Mo in Im-3m (isotropic in-plane tensile strain, (111) orientation, out-of-plane lattice spacing optimized) was studied in r²SCAN, where its distance between the Mo-Mo neighbours that the load stretches most (at 0% biaxial strain) equals 2.729 Å, its distance between the Mo-Mo neighbours that the load stretches most (at 0.8% biaxial strain) equals 2.746 Å, its distance between the Mo-Mo neighbours that the load stretches most (at 2% biaxial strain) equals 2.772 Å and its distance between the Mo-Mo neighbours that the load stretches most (at 4% biaxial strain) equals 2.817 Å.